Computed values

We ran DFT-HSE06 on Cr_B in c-boron nitride (charge 0, spin 3/2, about C2v symmetry, nucleus: Cr with 4 N at 1.81 to 1.82 Å, part of the defect and with the most spin) (remark: transition-metal guests' couplings missed their lab check; the orbital term is left out, and may be large) and found that its principal ⁵³Cr hyperfine value (smallest in size) is 7.07 MHz, its principal ⁵³Cr hyperfine value (middle in size) is 14.7 MHz, its principal ⁵³Cr hyperfine value (largest in size) is 26.7 MHz and its core-polarization part of the isotropic ⁵³Cr hyperfine coupling is 47.0 MHz.
When a nearest-neighbor Ga_Si–H_i pair in 4H-silicon carbide (4H polytype, charge -1, spin 1/2, on the quasi-cubic site of Si, about Cs symmetry, nucleus: C with 3 Si at 1.85 to 1.87 Å, 1 Ga at 2.01 Å and 1 H at 2.07 Å, 2.07 Å from the atom with the most spin, mean of 2 alike) is calculated with DFT-HSE06 (remark: this charge is never the stable one), the isotropic ¹³C hyperfine coupling a is 29.3 MHz, the axial ¹³C hyperfine coupling b (A∥ = a + 2b) is 4.76 MHz, the net spin on the atom (in its Voronoi cell) is 0.045 electrons, the net s spin on the atom (in its PAW sphere) is 0.005 electrons and the net p spin on the atom (in its PAW sphere) is 0.022 electrons.
We ran rev-vdW-DF2 on the reaction Ir(MeCp)(chd)* + O* → Ir(cyclo[C(CH2)CHCHCHCH])(chd)* + OH* on Ir(211) precovered with 7.7 O per nm² (1.82 nm² cell, chd: 1,3-cyclohexadiene) (remark: the barrier may be too low, as DFT didn't follow the whole path) and found that its C-H distance in the transition state (breaking bond) is 1.29 Å, its H-O distance in the transition state (forming bond) is 1.33 Å, its magnitude of the transition state's imaginary frequency (rigid slab) is 1082 cm-1, its net Bader charge on the adsorbate in the transition state is 0.26 e and its zero-point correction to the forward barrier is -0.08 eV.
We ran transition-state theory with Eckart tunneling on r2SCAN-D4//ωB97X-D3(BJ) on the gas-phase protolysis Rh(CH2CHCH2)3 + CH3C(O)OH → Rh(CH2CHCH2)2(CH3C(O)O) + CH3CHCH2 (remark: the same calculation in ωB97M-V missed its lab check on rates; part of the path wasn't followed, so the barrier may be higher) and found that its log10 of the rate constant in cm³ molecule⁻¹ s⁻¹ (100 °C, high-pressure limit) is -20.8, its log10 of the rate constant in cm³ molecule⁻¹ s⁻¹ (200 °C, high-pressure limit) is -19.8, its log10 of the rate constant in cm³ molecule⁻¹ s⁻¹ (300 °C, high-pressure limit) is -19.0 and its log10 of the rate constant in cm³ molecule⁻¹ s⁻¹ (400 °C, high-pressure limit) is -18.5.
We ran DFT-r2SCAN on a normal Hf-O bond in the near-interface region of HfSiO4 on Si(001) (1.4 Å into the amorphous HfSiO4 from interface 1, the upper (001) face of Si against HfSiO4, total charge 0, reaction: Hf-O + H2 → Hf-H + H-O) (remark: one path at one site in one model; not checked against measurements) and found that its energy of the initial state relative to the neutral site alone and H2 in the gas is 0.21 eV, its energy of the transition state relative to the neutral site alone and H2 in the gas is 2.77 eV and its energy of the final state relative to the neutral site alone and H2 in the gas is 2.54 eV.
When a Ga atom (bonded to 4 O at 1.83 to 1.86 Å) in amorphous Ga-Zn mixed oxide with a molar Ga-to-Zn ratio of 1:1 (melt-quench model no. 8, without defects) is calculated with DFT-r2SCAN (remark: such values missed their lab check; a learned potential made the glass), the quadrupole coupling C_Q of ⁷¹Ga is 5.9 MHz and the field-gradient asymmetry η is 0.27.
When Y on Ti's site in anatase TiO2 (I41/amd) (net spin 2 μB at charge +1 and 1 μB at charge 0) is calculated with DFT-HSE06 (remark: the same atoms are lower as another defect; such values missed their lab check), the effective phonon energy (charge +1, along the +1/0 configuration coordinate) is 35 meV, the relaxation energy (charge 0, from the geometry of charge +1) is 1.55 eV, the Huang Rhys factor (charge 0, from the geometry of charge +1) is 36, the effective phonon energy (charge 0, along the +1/0 configuration coordinate) is 39 meV and the emission width at 0 K (electron capture at charge +1) is 0.60 eV.
We ran DFT-r2SCAN on an added Ni atom in a-Y2O3 (q = +3, E_F = E_g/2 above the VBM, average of the lowest-energy sites of all cells) (remark: not checked against measurements; a learned potential made the glass; the glass settled further in some cells) and found that its solution energy (against bulk Ni) is 3.06 eV and its solution energy (against a free Ni atom) is -1.53 eV.